Calculated properties

At the LAK on r²SCAN geometries level, a Ga atom (bonded to 5 O at 1.83 to 2.22 Å) (the lower in coupling of 2 such) in a-InGaZnO (In:Ga:Zn = 3:2:1) (defect-free, melt-quenched sample 4) (remark: such values missed their lab check; a learned potential made the glass) shows a ⁷¹Ga quadrupolar coupling constant C_Q of -24.4 MHz.
At the HSE06 on r²SCAN geometries level, a Ga atom (bonded to 6 O; to 5 O without the defect; 2.37 Å from the defect) at interstitial H (charge -1; as a hydroxyl; nearest metals Zn at 2.3 Å, Ga at 2.4 Å, Zn at 2.9 Å, Ga at 2.9 Å and Ga at 3.1 Å) in amorphous GaZnO_x (Ga/Zn = 2/1) (remark: such values missed their lab check; a learned potential made the glass; metals trap two of the electrons; includes a lasting rearrangement of the glass) shows a ⁷¹Ga quadrupolar coupling constant C_Q of -6.2 MHz.
At the LAK on r²SCAN geometries level, a Ga atom (with a share of the trapped electrons; neighbours O at 1.82, 1.85, 1.90 and 1.91 Å; nearest metal Ga at 2.80 Å; 2.4 Å from the defect) at an O vacancy (charge 0; the missing O was bonded to 3 Ga; nearest metals Ga at 1.5 Å, Ga at 1.8 Å, Ga at 2.4 Å, Zn at 3.2 Å and Ga at 3.5 Å) in amorphous GaZnO_x (Ga/Zn = 5/1) (remark: such values missed their lab check; a learned potential made the glass; the sign means little, as η is near 1) shows a ⁷¹Ga quadrupolar coupling constant C_Q of 17.5 MHz and an electric field gradient asymmetry parameter of 0.93.
According to DFT (r2SCAN), a Ga atom (bonded to 5 O; 3.85 Å from the defect) at interstitial H (charge -1; as H on metal; nearest metals In at 1.8 Å, In at 1.9 Å, Zn at 2.7 Å, Zn at 3.0 Å and In at 3.2 Å) in amorphous In-Ga-Zn oxide (In:Ga:Zn = 2:1:1) (remark: such values missed their lab check; a learned potential made the glass; usually not the lowest form at this charge) has a ⁷¹Ga quadrupolar coupling constant C_Q of 14.4 MHz and an electric field gradient asymmetry parameter of 0.80.